Formula; Symmetry; Case; Functional; Remark; Result
amorphous Al2O3 with 7.2 OH per nm²; -; "N atom (in C16H41N4Ta; bonded to H, 2 C and Ta) of reacted Ta(NtBu)(NEt2)3 (turned into C16H41N4Ta (with H2 from the slab, on O)), coverage 0.45 per nm²"; r²SCAN+rVV10; "one small patch, and a learned potential made the glass; the surface is metastable, as it has a lower form; other products may be lower"; "N-H bond distance 1.02 Å; N-C bond distance 1.49 Å; N-Ta bond distance 2.32 Å; vertical distance above the highest heavy atom of the adsorbate-free surface 1.3 Å"
4H-CSi; #186; Si–F defect pair (Si_C–F_C), 4H polytype, charge 0, spin 1/2, on the quasi-cubic site of C and the quasi-cubic site of C, about C1 symmetry, nucleus: Si with 3 C at 1.86 to 1.88 Å, with the most spin; hybrid DFT (HSE06); the isotropic part lacks core polarization; "²⁹Si A-tensor principal component of least magnitude -361 MHz; ²⁹Si hyperfine parameter A2 (principal values ordered by magnitude) -365 MHz; ²⁹Si principal hyperfine coupling constant of largest magnitude -530 MHz"